First-principles data

formula	system	theory	remark	electron-impact total ionization cross section (TICS) at 100 eV [Å²]	electron-impact total ionization cross section (TICS) at 200 eV [Å²]	electron-impact total ionization cross section (TICS) at 500 eV [Å²]	electron-impact total ionization cross section (TICS) at 1000 eV [Å²]
gaseous Si2HCl5	name: pentachlorodisilane	binary-encounter-Bethe (BEB) theory on G0W0 levels//ωB97X-D3(BJ)	not checked against measurements	21.5	16.4	9.27	5.53
gaseous Nb(vinyl)F4	name: tetrafluoro(vinyl)niobium	binary-encounter-Bethe (BEB) theory on G0W0 levels//ωB97X-D3(BJ)	not checked against measurements	13.5	11.8	7.52	4.72